Calculations on CuPt-ordered InGaAs2 (R3m) (-2% biaxial strain in the (0001) plane) with PBEsol yield a strain energy E$_{s}$ of 8.666 meV per atom and an average in-plane stress (tensile positive) of -2.745 GPa.